At the DFT-r2SCAN level, MgYAl₄ [P3̄m1] shows a resistivity from phonons at 300 K (in the basal plane) of 23.33 μΩ cm, a resistivity from phonons at 300 K (along c) of 29.38 μΩ cm, an electron-phonon coupling constant λ of 0.368 and an electrons' mean free path at 300 K of 7.901 nm.
At the DFT-PBEsol level, TiCuGe [P4/nmm] (in the unit cell of ZrCuGe) shows a resistivity from phonons at 300 K (in the basal plane) of 24.58 μΩ cm, a resistivity from phonons at 300 K (along c) of 25.73 μΩ cm, an electron-phonon coupling constant λ of 0.284 and an electrons' mean free path at 300 K of 6.206 nm.
At the DFT-r2SCAN level, EuGe2-type barium disilicide ((0001) biaxial strain, ε = -0.75%) shows a resistivity from phonons at 300 K (in the basal plane) of 27.44 μΩ cm, a resistivity from phonons at 300 K (along c) of 45.62 μΩ cm, an electron-phonon coupling constant λ of 0.337 and an electrons' mean free path at 300 K of 9.389 nm.
According to DFT-PBEsol, Sn₂AsSe [R3̄m] has a resistivity from phonons at 300 K (in the basal plane) of 35.07 μΩ cm, a resistivity from phonons at 300 K (along c) of 41.74 μΩ cm, an electron-phonon coupling constant λ of 1.171 and an electrons' mean free path at 300 K of 2.952 nm.
At the DFT-PBEsol level, TaNi₆Cd [P4/mmm] (in the unit cell of TaNi₆In) shows a resistivity from phonons at 300 K (in the basal plane) of 14.37 μΩ cm, a resistivity from phonons at 300 K (along c) of 34.50 μΩ cm, an electron-phonon coupling constant λ of 0.124 and an electrons' mean free path at 300 K of 11.59 nm.
According to DFT-r2SCAN, Sr₃PdAl₃Ge₂ [P6̄2m] (in the unit cell of Ca₃PdAl₃Ge₂) has a resistivity from phonons at 300 K (in the basal plane) of 34.78 μΩ cm, a resistivity from phonons at 300 K (along c) of 106.5 μΩ cm, an electron-phonon coupling constant λ of 0.344 and an electrons' mean free path at 300 K of 7.646 nm.
Measurements on TiB (Pnma) find a resistivity of 40 μΩ cm (293 K). Measurements on TiB (rhombic, Pnma) find a resistivity of 40 μΩ cm. At the DFT-r2SCAN level, titanium monoboride [I4₁/amd] shows a resistivity from phonons at 300 K (in the basal plane) of 16.15 μΩ cm, a resistivity from phonons at 300 K (along c) of 42.28 μΩ cm, an electron-phonon coupling constant λ of 0.268 and an electrons' mean free path at 300 K of 6.819 nm.
At the DFT-r2SCAN level, TiVInC [P3̄m1] shows a resistivity from phonons at 300 K (in the basal plane) of 37.14 μΩ cm, a resistivity from phonons at 300 K (along c) of 110.0 μΩ cm, an electron-phonon coupling constant λ of 0.685 and an electrons' mean free path at 300 K of 7.526 nm.
At the DFT-r2SCAN level, ScNi₂P₂ [I4/mmm] shows a resistivity from phonons at 300 K (in the basal plane) of 19.45 μΩ cm, a resistivity from phonons at 300 K (along c) of 12.94 μΩ cm, an electron-phonon coupling constant λ of 0.242 and an electrons' mean free path at 300 K of 10.53 nm.
According to DFT-r2SCAN, CaLuZn [I4mm] has a resistivity from phonons at 300 K (in the basal plane) of 35.80 μΩ cm, a resistivity from phonons at 300 K (along c) of 30.36 μΩ cm, an electron-phonon coupling constant λ of 0.307 and an electrons' mean free path at 300 K of 5.608 nm.
At the DFT-r2SCAN level, Y₃GaN [Pm3̄m] (uniaxial strain ε = -0.8% along [001]) shows a resistivity from phonons at 300 K (in the basal plane) of 27.02 μΩ cm, a resistivity from phonons at 300 K (along c) of 27.16 μΩ cm, an electron-phonon coupling constant λ of 0.243 and an electrons' mean free path at 300 K of 8.638 nm.
At the DFT-r2SCAN level, Zr2WSi2 [P4/mbm] shows a resistivity from phonons at 300 K (in the basal plane) of 43.32 μΩ cm, a resistivity from phonons at 300 K (along c) of 52.65 μΩ cm, an electron-phonon coupling constant λ of 0.258 and an electrons' mean free path at 300 K of 8.081 nm.
At the DFT-r2SCAN level, Zr₂CO [R3̄m] shows a resistivity from phonons at 300 K (in the basal plane) of 13.04 μΩ cm, a resistivity from phonons at 300 K (along c) of 43.60 μΩ cm, an electron-phonon coupling constant λ of 0.476 and an electrons' mean free path at 300 K of 7.506 nm.
According to DFT-r2SCAN, Ta₂MoWC₃ [R3m] has a resistivity from phonons at 300 K (in the basal plane) of 64.47 μΩ cm, a resistivity from phonons at 300 K (along c) of 105.2 μΩ cm, an electron-phonon coupling constant λ of 1.231 and an electrons' mean free path at 300 K of 1.701 nm.
According to DFT-PBEsol, NiAs-type titanium arsenide has a resistivity from phonons at 300 K (in the basal plane) of 50.96 μΩ cm, a resistivity from phonons at 300 K (along c) of 24.77 μΩ cm, an electron-phonon coupling constant λ of 0.345 and an electrons' mean free path at 300 K of 3.599 nm.
At the DFT-r2SCAN level, TiNbGa₂ [P4/mmm] shows a resistivity from phonons at 300 K (in the basal plane) of 16.21 μΩ cm, a resistivity from phonons at 300 K (along c) of 19.93 μΩ cm, an electron-phonon coupling constant λ of 0.443 and an electrons' mean free path at 300 K of 8.003 nm.
According to DFT-r2SCAN, ZnZr₂N [R3̄m] has a resistivity from phonons at 300 K (in the basal plane) of 34.42 μΩ cm, a resistivity from phonons at 300 K (along c) of 51.99 μΩ cm, an electron-phonon coupling constant λ of 0.535 and an electrons' mean free path at 300 K of 4.418 nm.
According to DFT-r2SCAN, Ta3V2CN4 [P3m1] has a resistivity from phonons at 300 K (in the basal plane) of 21.62 μΩ cm, an electron-phonon coupling constant λ of 0.293 and an electrons' mean free path at 300 K of 7.061 nm.
According to DFT-r2SCAN, RuPtNiAl3 [P4mm] has a resistivity from phonons at 300 K (in the basal plane) of 9.754 μΩ cm, a resistivity from phonons at 300 K (along c) of 14.98 μΩ cm, an electron-phonon coupling constant λ of 0.310 and an electrons' mean free path at 300 K of 18.84 nm.
According to DFT-r2SCAN, ScY2P [R-3m] has a resistivity from phonons at 300 K (in the basal plane) of 85.78 μΩ cm, a resistivity from phonons at 300 K (along c) of 72.33 μΩ cm, an electron-phonon coupling constant λ of 0.538 and an electrons' mean free path at 300 K of 2.387 nm.
At the DFT-r2SCAN level, VIr₃ [P6₃/mmc] shows a resistivity from phonons at 300 K (in the basal plane) of 14.05 μΩ cm, a resistivity from phonons at 300 K (along c) of 9.307 μΩ cm, an electron-phonon coupling constant λ of 0.252 and an electrons' mean free path at 300 K of 12.99 nm.
In the lab, ZrB2 (P6/mmm) shows a resistivity of 9.2 μΩ cm (hexagonal). According to DFT-PBEsol, AlB2-type zirconium diboride has a resistivity from phonons at 300 K (in the basal plane) of 4.495 μΩ cm, an electron-phonon coupling constant λ of 0.114 and an electrons' mean free path at 300 K of 50.49 nm.
As measured, unstrained Mo (Im-3m) has a resistivity of 5.2 μΩ cm (293 K) and a resistivity of 5.17 μΩ cm (273 K). As measured, unstrained Mo (bcc, Im-3m) has an electron–phonon coupling constant of 0.41. At the DFT-r2SCAN level, molybdenum ((111) biaxial strain, ε = +1.6%) shows a resistivity from phonons at 300 K (in the basal plane) of 5.842 μΩ cm, a resistivity from phonons at 300 K (along c) of 5.787 μΩ cm, an electron-phonon coupling constant λ of 0.433 and an electrons' mean free path at 300 K of 12.62 nm.
According to DFT-PBEsol, D022 VNi₃ has a resistivity from phonons at 300 K (in the basal plane) of 14.13 μΩ cm, a resistivity from phonons at 300 K (along c) of 13.53 μΩ cm, an electron-phonon coupling constant λ of 0.190 and an electrons' mean free path at 300 K of 9.264 nm.